Calculated properties

Q: What does transition-state theory on rev-vdW-DF2//r2SCAN+rVV10 give for MoCl5 adsorbed on α-cristobalite SiO2(101) with 4.9 single silanols per nm² (1.63 nm² cell) (remark: not checked against measurements; includes a surface proton's move)?
A: The Arrhenius activation energy of molecular desorption (250 °C) is 0.84 eV, the log10 of the rate constant of molecular desorption in s⁻¹ (150 °C) is 8.7, the log10 of the rate constant of molecular desorption in s⁻¹ (250 °C) is 10.7, the log10 of the rate constant of molecular desorption in s⁻¹ (350 °C) is 11.9 and the log10 of the rate constant of molecular desorption in s⁻¹ (450 °C) is 12.9.